Simulation summary

Compound; Symmetry; Theory; Zero-frequency electronic refractive index; Optical permittivity ε_opt; Index of refraction at 589 nm; Long-wavelength birefringence; Birefringence Δn at 589 nm; Abbe number
K3VBr6; No. 167; r²SCAN+U+rVV10 shifted to the HSE06 gap; 1.77; 3.14; 1.83; 0.009; 0.007; 17
K2CdP2O7; C2/c; r²SCAN shifted to the HSE06 gap; 1.62; 2.61; 1.63; 0.018; 0.019; 74